Pb$_{2}$AlTaO$_{6}$ in P4/mmm; PBEsol; c$_{13}$ 118.1 GPa; c$_{33}$ 300.6 GPa; c$_{44}$ 108.7 GPa; isotropic Poisson ratio (VRH) 0.258; longitudinal wave velocity of the polycrystalline aggregate 5.866 km/s; speed of sound (shear waves, polycrystal) 3.349 km/s
BeZn4S5 in I-4m2; PBEsol; c$_{13}$ 66.29 GPa; c$_{33}$ 117.4 GPa; c$_{44}$ 52.11 GPa; isotropic Poisson ratio (VRH) 0.297; longitudinal wave velocity of the polycrystalline aggregate 5.825 km/s; speed of sound (shear waves, polycrystal) 3.131 km/s
TeSO$_{6}$ in R$\bar{3}$; LDA; c$_{13}$ 109.8 GPa; c$_{33}$ 390.9 GPa; c$_{44}$ 226.8 GPa; isotropic Poisson ratio (VRH) 0.128; longitudinal wave velocity of the polycrystalline aggregate 7.827 km/s; speed of sound (shear waves, polycrystal) 5.113 km/s
LiZn$_{2}$InO$_{4}$ in I$\bar{4}$2m; PBEsol; c$_{13}$ 93.53 GPa; c$_{33}$ 137.3 GPa; c$_{44}$ 53.20 GPa; isotropic Poisson ratio (VRH) 0.360
InGeS$_{3}$ in P$\bar{3}$1m; rVV10; c$_{13}$ 27.49 GPa; c$_{33}$ 60.76 GPa; c$_{44}$ 21.68 GPa; isotropic Poisson ratio (VRH) 0.276; longitudinal wave velocity of the polycrystalline aggregate 4.510 km/s; speed of sound (shear waves, polycrystal) 2.508 km/s
RbYIn2I6 in R3; PBEsol; c$_{13}$ 9.43 GPa; c$_{33}$ 11.24 GPa; c$_{44}$ 4.40 GPa; isotropic Poisson ratio (VRH) 0.414; longitudinal wave velocity of the polycrystalline aggregate 1.829 km/s; speed of sound (shear waves, polycrystal) 0.701 km/s
K6Au4BrCl in I4/mmm; BEEF-vdW; c$_{13}$ 7.42 GPa; c$_{33}$ 32.62 GPa; c$_{44}$ 6.19 GPa; isotropic Poisson ratio (VRH) 0.270; longitudinal wave velocity of the polycrystalline aggregate 2.361 km/s; speed of sound (shear waves, polycrystal) 1.325 km/s
cadmium germanium arsenide in P$\bar{4}$m2; PBEsol; c$_{13}$ 48.59 GPa; c$_{33}$ 88.96 GPa; c$_{44}$ 32.53 GPa; isotropic Poisson ratio (VRH) 0.334; longitudinal wave velocity of the polycrystalline aggregate 4.008 km/s; speed of sound (shear waves, polycrystal) 2.000 km/s [experiment: CdGeAs2 (I-42d): Poisson's ratio = 0.32, longitudinal speed of sound = 3.78 km/s]
MgSc2Se4 in R-3m; rVV10; c$_{13}$ 25.53 GPa; c$_{33}$ 37.54 GPa; c$_{44}$ 5.75 GPa; isotropic Poisson ratio (VRH) 0.380
NiCu$_{2}$Al in I4/mmm; PBEsol; c$_{13}$ 142.0 GPa; c$_{33}$ 217.6 GPa; c$_{44}$ 87.09 GPa; directionally averaged bare plasma frequency 7.168 eV; ab-plane unscreened plasma frequency 7.144 eV; free-carrier plasma energy in the c direction 7.216 eV
Rb$_{2}$HgGeSe$_{4}$ in I$\bar{4}$2m; PBEsol; c$_{13}$ 8.74 GPa; c$_{33}$ 67.19 GPa; c$_{44}$ 6.24 GPa; isotropic Poisson ratio (VRH) 0.301; longitudinal wave velocity of the polycrystalline aggregate 2.531 km/s; speed of sound (shear waves, polycrystal) 1.349 km/s
Co$_{2}$GaAl in P4/mmm; r2SCAN; c$_{13}$ 154.0 GPa; c$_{33}$ 294.8 GPa; c$_{44}$ 146.8 GPa; isotropic Poisson ratio (VRH) 0.272; longitudinal wave velocity of the polycrystalline aggregate 6.636 km/s; speed of sound (shear waves, polycrystal) 3.716 km/s
MnNbPt$_{2}$ in P4/mmm; HSE06; c$_{13}$ 154.9 GPa; c$_{33}$ 346.0 GPa; c$_{44}$ 109.4 GPa; max. atomic spin moment m$_{s}$ 3.958 μB; isotropic Poisson ratio (VRH) 0.292; longitudinal wave velocity of the polycrystalline aggregate 4.663 km/s
Ca$_{2}$AuPd in P4/mmm; PBEsol; c$_{13}$ 45.95 GPa; c$_{33}$ 91.34 GPa; c$_{44}$ 30.51 GPa; directionally averaged bare plasma frequency 5.538 eV; ab-plane unscreened plasma frequency 5.491 eV; free-carrier plasma energy in the c direction 5.632 eV
hcp K in P63/mmc; PBEsol; c$_{13}$ 1.71 GPa; c$_{33}$ 7.39 GPa; c$_{44}$ 1.07 GPa; isotropic Poisson ratio (VRH) 0.334; longitudinal wave velocity of the polycrystalline aggregate 2.475 km/s; speed of sound (shear waves, polycrystal) 1.237 km/s [experiment: K (Im-3m): longitudinal speed of sound = 2.23 km/s (298 K); K (bcc, Im-3m): Poisson's ratio = 0.35; K (cubic, Im-3m): transverse speed of sound = 1.12 km/s (0 K)]
Sc$_{3}$In$_{2}$GaN$_{6}$ in P3m1; PBEsol; c$_{13}$ 111.6 GPa; c$_{33}$ 165.9 GPa; c$_{44}$ 50.30 GPa; isotropic Poisson ratio (VRH) 0.347; longitudinal wave velocity of the polycrystalline aggregate 6.415 km/s; speed of sound (shear waves, polycrystal) 3.102 km/s